Crystal & Symmetry & Functional & Result \\
\hline
GeS2 & Fdd2, no. 43 & HSE06 & calculated least direct gap 3.64 eV \\
GaAl2P3 & Imm2 & HSE06 & calculated least direct gap 2.60 eV \\
Hf3GeO8 & I-42m, no. 121 & HSE06 & calculated least direct gap 6.57 eV; density 9.44 g/cm³; energy above competing phases 16 meV/atom \\
SnCdCu2Se2S2 & C2, no. 5 & HSE06 & calculated least direct gap 0.95 eV; calculated band gap with spin-orbit coupling 0.92 eV; density 5.21 g/cm³; energy above competing phases 3 meV/atom \\
huntite-type CeSc3B4O12 & - & HSE06 & calculated least direct gap 4.79 eV \\
LaCrO4 & P21/c & r2SCAN+U & calculated least direct gap 0.64 eV \\
GaVO4 & Cmcm & HSE06 & calculated least direct gap 4.84 eV \\
Suzuki-type MgLi6Br8 & - & HSE06 & calculated least direct gap 5.97 eV; density 3.51 g/cm³; energy above competing phases 21 meV/atom \\
BaSr3O4 (barium strontium oxide) & Pm-3m, no. 221 & PBE0 & calculated least direct gap 4.65 eV; density 5.29 g/cm³; energy above competing phases 40 meV/atom \\
AgBr2 & P-1 & HSE06 & calculated least direct gap 0.43 eV \\
AgSbTeO6 & P-31c, no. 163 & HSE06 & calculated least direct gap 1.92 eV \\
RbZnBr3 (rubidium zinc bromide) & Cmc2_1, no. 36 & HSE06 & calculated least direct gap 4.81 eV; calculated band gap with spin-orbit coupling 4.68 eV \\